r²SCAN gives an iron substitutional on aluminum in NiAs-type aluminum arsenide (P63/mmc) (1 of 18 replaced) a substitution energy of 1.04 eV.

BEEF-vdW gives Pd substituting for Pt in Pt2NiAl3 (P-4m2) (1 in 8) (remark: doubtful: it includes the strain energy of another functional's geometry) a substitution energy of 0.79 eV.

GGA-PBEsol gives Ge substituting for P in Zn2Sn2PAs3 (C2) (1 in 4) a substitution energy of 0.94 eV.

r²SCAN+rVV10 predicts that a copper substitutional on rhodium (next to 7 Mg, 6 Rh and 1 V) in Mg3VRh4 (R-3m) (1 of 16 replaced) has a substitution energy of 1.03 eV.

r²SCAN gives a cadmium substitutional on lithium in RbLiMoO4 (rubidium lithium molybdate) (Cc) (1 of 4 replaced) a substitution energy of 4.06 eV.

HSE predicts that a selenium substitutional on antimony in half-Heusler ThRhSb (1 of 8 replaced) (remark: doubtful: it includes the strain energy of another functional's geometry) has a substitution energy of 0.61 eV.

r²SCAN predicts that a hafnium substitutional on scandium in Y3ScO6 (Cmc21) (1 of 4 replaced) has a substitution energy of 1.99 eV.

optB88-vdW predicts that an antimony substitutional on tellurium in Ga2SeTe2 (Cm) (1 of 14 replaced) (remark: doubtful: it includes the strain energy of another functional's geometry) has a substitution energy of 0.99 eV.

GGA-PBEsol predicts that As substituting for Si in Sr3SiO (Pnma) (1 in 8) has a substitution energy of -1.29 eV.

HSE predicts that a boron substitutional on germanium in ZnGePAs (I212121) (1 of 8 replaced) (remark: doubtful: it includes the strain energy of another functional's geometry) has a substitution energy of 1.36 eV.

mBEEF predicts that a boron substitutional on carbon (site 6 of 6) in ordered Ge1.5Si2.5C3 (P1) (1 of 12 replaced) (remark: doubtful: it includes the strain energy of another functional's geometry) has a substitution energy of -0.34 eV.

GGA-PBEsol predicts that a lead substitutional on gallium (site 3 of 3) in ordered Ga0.5Al0.5P (C2) (1 of 9 replaced) has a substitution energy of 2.17 eV.

BLYP gives a ruthenium substitutional on indium in PtIn2 (Fm-3m) (1 of 16 replaced) (remark: doubtful: it includes the strain energy of another functional's geometry) a substitution energy of 1.56 eV.

GGA-PBEsol gives a scandium substitutional on titanium in tetragonal barium titanate (P4mm) (1 of 8 replaced) a substitution energy of 1.35 eV.

PET-MAD-S 1.6 (machine-learned potential) gives Sn substituting for In in Pd8In2Bi (Cmmm) (1 in 6) a substitution energy of -0.02 eV.

r²SCAN gives a scandium substitutional on titanium in gadolinium titanate pyrochlore (1 of 8 replaced) (remark: doubtful: it includes the strain energy of another functional's geometry) a substitution energy of 1.77 eV.

MACE-MPA-0 (machine-learned potential) gives Ag substituting for In in MgAuIn (F-43m) (1 in 16) a substitution energy of 0.54 eV.

r²SCAN gives a cobalt substitutional on gold in A15 Ta3Au (1 of 8 replaced) a substitution energy of 0.05 eV.

GGA-PBEsol gives a niobium substitutional on tantalum (site 3 of 3) in Ta3WO6 (R3) (1 of 12 replaced) a substitution energy of -0.39 eV.

vdW-DF-C09 gives a phosphorus substitutional on sulfur (site 1 of 2) in La4PtSeS2 (P2/m) (1 of 8 replaced) (remark: doubtful: it includes the strain energy of another functional's geometry) a substitution energy of 1.73 eV.

HSE predicts that a chlorine substitutional on fluorine (site 2 of 3) in CrF5 (chromium pentafluoride) (C2/c) (1 of 30 replaced) (remark: doubtful: it includes the strain energy of another functional's geometry) has a substitution energy of 1.78 eV.

r²SCAN+rVV10 gives a sodium substitutional on niobium in layered lithium niobite (1 of 8 replaced) a substitution energy of 3.25 eV.

r²SCAN+rVV10 gives In substituting for Ge in K2MnGeF6 (R-3) (1 in 4) (remark: doubtful: it includes the strain energy of another functional's geometry) a substitution energy of -0.59 eV.

MACE-MPA-0 (machine-learned potential) gives a scandium substitutional on molybdenum in a sheet of ordered W0.5Mo0.5S2 (1 of 6 replaced) a substitution energy of -0.55 eV.

BEEF-vdW predicts that an indium substitutional on aluminum in ordered Ga0.75Al0.25N (Fmm2) (1 of 4 replaced) has a substitution energy of 3.49 eV.

r²SCAN+SOC gives Sb substituting for S in Pb4SSe3 (P-1) (1 in 4) (remark: doubtful: it includes the strain energy of another functional's geometry) a substitution energy of 1.85 eV.

HSE predicts that an antimony substitutional on phosphorus (site 3 of 4) in AlB3P4 (R3m) (1 of 16 replaced) has a substitution energy of 2.68 eV.

r²SCAN gives an iron substitutional on molybdenum in MoCo2Ni (I-4m2) (1 of 9 replaced) (remark: doubtful: it includes the strain energy of another functional's geometry) a substitution energy of -0.51 eV.

AM05 predicts that a palladium substitutional on platinum (site 2 of 4) in Ca2HfPt7P3 (F222) (1 of 14 replaced) (remark: doubtful: it includes the strain energy of another functional's geometry) has a substitution energy of 0.23 eV.

MS0 gives a phosphorus substitutional on oxygen (next to 2 Pt and 1 Ti) in TiPtO4 (I41md) (1 of 24 replaced) (remark: doubtful: it includes the strain energy of another functional's geometry) a substitution energy of 3.91 eV.

PET-MAD-S 1.6 (machine-learned potential) gives As substituting for N in RbVN2 (Fd-3m) (1 in 16) (remark: doubtful: the cell's symmetry or starting geometry may have kept it from a lower structure) a substitution energy of 1.91 eV.

MACE-MPA-0 (machine-learned potential) gives a lead substitutional on molybdenum in Nb2MoRu (Fm-3m) (1 of 8 replaced) a substitution energy of 2.33 eV.